Computed values

Q: What does r²SCAN give for CuHfSnS4 (space group Imma, orthorhombic)?
A: The reflectivity at 450 nm is 28 %, the reflectivity at 550 nm is 28 %, the reflectivity at 633 nm is 35 % and the reflectivity at 650 nm is 35 %.

Q: What does r²SCAN give for Y3NiAl (space group Pnma)?
A: The reflectivity at 450 nm is 54 %, the reflectivity at 550 nm is 55 %, the reflectivity at 633 nm is 54 % and the reflectivity at 650 nm is 54 %.

Q: What does r²SCAN give for Sr4ZnGa3 (space group Imm2, orthorhombic)?
A: The reflectivity at 450 nm is 51 %, the reflectivity at 550 nm is 51 %, the reflectivity at 633 nm is 51 % and the reflectivity at 650 nm is 50 %.

Q: What does r²SCAN give for Zr6In2Al (space group P-62m, hexagonal)?
A: The reflectivity at 450 nm is 45 %, the reflectivity at 550 nm is 41 %, the reflectivity at 633 nm is 55 % and the reflectivity at 650 nm is 55 %.

Task: estimate the r²SCAN result for CaY2Pd4Ga2 (space group C2/m).
Answer: reflectivity at 450 nm 44 %, reflectivity at 550 nm 53 %, reflectivity at 633 nm 62 % and reflectivity at 650 nm 63 %

Q: What does r²SCAN give for Na2Sr2Zn (space group I4/mmm, tetragonal)?
A: The reflectivity at 450 nm is 60 %, the reflectivity at 550 nm is 74 %, the reflectivity at 633 nm is 78 % and the reflectivity at 650 nm is 78 %.

Task: estimate the r²SCAN result for Sc3As (space group Pnma, orthorhombic).
Answer: reflectivity at 450 nm 35 %, reflectivity at 550 nm 43 %, reflectivity at 633 nm 49 % and reflectivity at 650 nm 48 %

Q: What does r²SCAN give for Pd3Pt2Zn (space group Cmmm, orthorhombic)?
A: The reflectivity at 450 nm is 65 %, the reflectivity at 550 nm is 69 %, the reflectivity at 633 nm is 73 % and the reflectivity at 650 nm is 74 %.

Task: estimate the r²SCAN result for La3Rh2Ga3 (space group C2/m).
Answer: reflectivity at 450 nm 49 %, reflectivity at 550 nm 54 %, reflectivity at 633 nm 57 % and reflectivity at 650 nm 58 %

Task: estimate the r²SCAN result for Y3IrAgAuIn3 (space group P-6, hexagonal).
Answer: reflectivity at 450 nm 47 %, reflectivity at 550 nm 50 %, reflectivity at 633 nm 58 % and reflectivity at 650 nm 58 %

Task: estimate the r²SCAN result for SrLaIn2 (space group P2_1/m, monoclinic).
Answer: reflectivity at 450 nm 43 %, reflectivity at 550 nm 50 %, reflectivity at 633 nm 51 % and reflectivity at 650 nm 50 %

Q: What does r²SCAN give for NbCoIrZn (space group F-43m, cubic)?
A: The reflectivity at 450 nm is 56 %, the reflectivity at 550 nm is 51 %, the reflectivity at 633 nm is 52 % and the reflectivity at 650 nm is 52 %.

Task: estimate the r²SCAN result for YCoP (space group I4_1md, tetragonal).
Answer: reflectivity at 450 nm 33 %, reflectivity at 550 nm 52 %, reflectivity at 633 nm 58 % and reflectivity at 650 nm 59 %

Task: estimate the r²SCAN result for C14 Laves phase TbRe2.
Answer: reflectivity at 450 nm 55 %, reflectivity at 550 nm 60 %, reflectivity at 633 nm 64 % and reflectivity at 650 nm 65 %

Q: What does r²SCAN give for BaSrGe3 (space group Cmcm, orthorhombic)?
A: The reflectivity at 450 nm is 39 %, the reflectivity at 550 nm is 37 %, the reflectivity at 633 nm is 43 % and the reflectivity at 650 nm is 44 %.

Q: What does r²SCAN give for Y3Mg7Ir4 (space group C2/m, monoclinic)?
A: The reflectivity at 450 nm is 56 %, the reflectivity at 550 nm is 59 %, the reflectivity at 633 nm is 60 % and the reflectivity at 650 nm is 61 %.